With SCAN, we obtain for AlGaP2 [P-4m2] an energy of mixing from GaP and AlP in the F-43m structure of 2.627 meV/atom.